At the PET-OMat-S (machine-learned potential) level, YNi₂B₂Ge (I4/mmm, no. 139) shows a lowest optical phonon at the zone centre (negative if imaginary) of -93.23 cm⁻¹.

According to PET-OMat-S (machine-learned potential), WP (P6̄m2, no. 187) (in the NbP lattice) has a lowest optical phonon at the zone centre (negative if imaginary) of 252.5 cm⁻¹.

At the CHGNet 0.3.0 (machine-learned potential) level, a two-dimensional (2D) nanosheet of ordered MoSe₀.₅S₁.₅ (strained +0.8% along both in-plane axes) shows a lowest optical phonon at the zone centre (negative if imaginary) of 117.5 cm⁻¹.

At the GGA-PBE level, GeSi₅ (P3m1, no. 156) (at 3 gigapascals) shows a lowest optical phonon at the zone centre (negative if imaginary) of 61.44 cm⁻¹.

At the GGA-PBEsol level, TiSnO₄ (F4̄3m, no. 216) shows a lowest optical phonon at the zone centre (negative if imaginary) of -53.54 cm⁻¹ and a mean electronic relative permittivity of 2.587.

At the GGA-PBEsol level, RbNiCl₃ (P6₃/mmc, no. 194) (-3% (0001) biaxial strain, out-of-plane dimension fixed) shows a lowest optical phonon at the zone centre (negative if imaginary) of 48.88 cm⁻¹.

At the revPBE level, CsHg₄As₃ (P4/mmm, no. 123) shows a lowest optical phonon at the zone centre (negative if imaginary) of 18.63 cm⁻¹.

At the PET-OMat-S (machine-learned potential) level, WVN2 (P3m1) shows a lowest optical phonon at the zone centre (negative if imaginary) of 94.10 cm⁻¹.

At the GGA-PBE level, Ca4PBiO (I4mm) (on the lattice of Ca4AsBiO) shows a lowest optical phonon at the zone centre (negative if imaginary) of 74.74 cm⁻¹.

According to SevenNet-l3i5 (machine-learned potential), BiRuAl₂O₆ (R3, no. 146) has a lowest optical phonon at the zone centre (negative if imaginary) of 121.2 cm⁻¹.

According to EAM (force field), hcp Pd (P63/mmc) (+1% biaxial strain in the (10-10) plane) has a lowest optical phonon at the zone centre (negative if imaginary) of 74.63 cm⁻¹.

According to PET-MAD-S 1.6 (machine-learned potential), Na₂Be₂AsSb (P6̄m2, no. 187) has a lowest optical phonon at the zone centre (negative if imaginary) of 55.67 cm⁻¹.

According to GFN1-xTB (tight binding), ordered Si₀.₅Ge₀.₅ (P3m1, no. 156) has a lowest optical phonon at the zone centre (negative if imaginary) of 47.68 cm⁻¹.

According to GFN1-xTB (tight binding), WMoS₂Se₂ (P6̄m2, no. 187) (biaxially strained by +0.5% in the (0001) plane) (remark: doubtful: it relaxed to a cell whose proportions differ from the given one's by over 8%) has a lowest optical phonon at the zone centre (negative if imaginary) of 23.75 cm⁻¹.

According to GGA-PBE, In₂NAs (R3m, no. 160) has a lowest optical phonon at the zone centre (negative if imaginary) of 53.25 cm⁻¹.

According to GGA-PBE, ScGaAl₂O₆ (R3, no. 146) has a lowest optical phonon at the zone centre (negative if imaginary) of 180.9 cm⁻¹, a mean electronic relative permittivity of 4.005, a long-wavelength refractive index (mean over directions) of 2.001 and a birefringence (extraordinary less ordinary index) of -0.025.

According to GGA-PBE, Pd₃ZnO₄ (Pm3̄n, no. 223) has a lowest optical phonon at the zone centre (negative if imaginary) of -272.3 cm⁻¹.

At the GGA-PBEsol level, WC-type WN (biaxially strained by -0.75% in the (0001) plane) shows a lowest optical phonon at the zone centre (negative if imaginary) of 482.1 cm⁻¹.

According to PET-OMat-S+D3(BJ) (machine-learned potential), ordered InP₀.₅As₀.₅ (P3m1, no. 156) has a lowest optical phonon at the zone centre (negative if imaginary) of 28.81 cm⁻¹.

At the CHGNet 0.3.0 (machine-learned potential) level, tetragonal ZrO₂ (biaxially strained by -1.2% in the (001) plane) shows a lowest optical phonon at the zone centre (negative if imaginary) of 61.64 cm⁻¹.

At the PET-OMAD-S (machine-learned potential) level, Ta₂VTiSi₄ (Pmm2, no. 25) shows a lowest optical phonon at the zone centre (negative if imaginary) of 104.9 cm⁻¹.

According to PBE+U, NbFeSb (F-43m) has a lowest optical phonon at the zone centre (negative if imaginary) of 197.0 cm⁻¹.

According to GGA-PBEsol, ScCu₂GaO₄ (P3̄m1, no. 164) has a lowest optical phonon at the zone centre (negative if imaginary) of 42.97 cm⁻¹.

At the r²SCAN level, a two-dimensional (2D) nanosheet of WAsBr (strained +0.5% along both in-plane axes) shows a lowest optical phonon at the zone centre (negative if imaginary) of 137.9 cm⁻¹.

At the MACE-MPA-0+D3(BJ) (machine-learned potential) level, ordered AlSe₀.₅S₀.₅ (P6̄m2, no. 187) shows a lowest optical phonon at the zone centre (negative if imaginary) of 32.34 cm⁻¹.

At the PET-OMat-S (machine-learned potential) level, PtPd2NiSi4 (Pm) shows a lowest optical phonon at the zone centre (negative if imaginary) of 73.98 cm⁻¹.

At the PET-OMat-S (machine-learned potential) level, RbB₂C₆ (Amm2, no. 38) shows a lowest optical phonon at the zone centre (negative if imaginary) of -74.05 cm⁻¹.

According to SevenNet-0+D3(BJ) (machine-learned potential), WSTe (P3̄m1, no. 164) has a lowest optical phonon at the zone centre (negative if imaginary) of 22.25 cm⁻¹.

According to LDA, Na2O (Pn-3m) (on the lattice of Ag2O) has a lowest optical phonon at the zone centre (negative if imaginary) of -152.6 cm⁻¹.

According to MACE-MPA-0 (machine-learned potential), MgMn₆Ga₆ (P6/mmm, no. 191) has a lowest optical phonon at the zone centre (negative if imaginary) of 58.23 cm⁻¹.

According to GFN1-xTB (tight binding), ordered AlP₀.₈₇₅As₀.₁₂₅ (Cm, no. 8) has a lowest optical phonon at the zone centre (negative if imaginary) of 79.79 cm⁻¹.

According to GGA-PBEsol, YScIn₂N₄ (Pmmm, no. 47) has a lowest optical phonon at the zone centre (negative if imaginary) of 99.30 cm⁻¹.